First-principles data

When MgZnIn$_2$ intermetallic (space group R$\bar{3}$m) is calculated with PET-MAD-S 1.6 (machine-learned potential), the elastic stiffness coefficient c$_{44}$ is 18.33 GPa, the ν$_{VRH}$ is 0.356, the longitudinal acoustic velocity (polycrystalline average) is 3.283 km/s, the S-wave velocity of the polycrystalline material is 1.552 km/s and the Debye characteristic temperature from elastic data is 186.6 K.